Simulation summary

Compound, Space group, Functional, O 2p PDOS per atom integrated over occupied states, Centroid of the occupied O 2p PDOS (E_VBM = 0) [eV], H 1s PDOS per atom integrated over occupied states, Centroid of the occupied H 1s PDOS (E_VBM = 0) [eV], I 5p PDOS per atom integrated over occupied states, Centroid of the occupied I 5p PDOS (E_VBM = 0) [eV]
MgI2·H2O, Pnma, r²SCAN+rVV10, 5.1, -5.53, 0.4, -8.28, 5.7, -1.23